Simulation summary

Task: estimate the PBEsol ΔSCF on r2SCAN+rVV10 geometries result for a surface Hf atom (bonded to 6 O, and to O of the adsorbate; 1.9 Å below the adsorbate-free surface's top heavy atom; one of 4 alike) beside intact adsorbed Cr(CO)6 on hydroxylated monoclinic HfO2 (-111) facet with 2.3 terminal OH and 2.3 μ-OH groups per nm² (at a coverage of 0.76/nm²) (remark: its lab check passed, but had no case like this; its calibration, in a metal, may not carry over; a bond of the surface opens; less sure, as electrons probably drifted into a level that the hole pulls down; less sure for a transition metal in a compound).
Answer: BE(Hf 4f7/2) relative to E_vac of the surface prior to adsorption (single-line experimental calibration) 21.06 eV